First-principles data

compound; system; theory; remark; result
an O vacancy with added 2 H near the interface of orthorhombic Hf0.5Zr0.5O2(100) on amorphous Al2O3; 0.0 Å into the amorphous Al2O3 from interface 1; r2SCAN; "one site in one model; a metastable level in HSE06; the same calculation in HSE06 missed its lab check"; E(+1/0) − E_v, orthorhombic Hf₀.₅Zr₀.₅O₂ 2.40 eV
single oxygen vacancy near the interface between (100)-oriented orthorhombic Hf₀.₅Zr₀.₅O₂ and the amorphous SiO₂ beneath it; located 0.3 Å inside the orthorhombic Hf₀.₅Zr₀.₅O₂ layer from interface 2; HSE06; "one site in one model; the defect moves or rebonds away from this site; this method missed its lab check"; E(+2/0) − E_v, orthorhombic Hf₀.₅Zr₀.₅O₂ 3.84 eV